DFT results

- tetragonal HfNbCN [P4/mmm]: PBE (remark: without LO-TO splitting) top zone-centre optical mode 587 cm^-1
- orthorhombic ordered Hg₀.₅Zn₀.₅O [Cmmm], (1 1 0) facet, film 12.2 angstroms in thickness: PBE+D4 (remark: doubtful: it includes the strain energy of another functional's geometry) surface energy γ 0.42 J/m²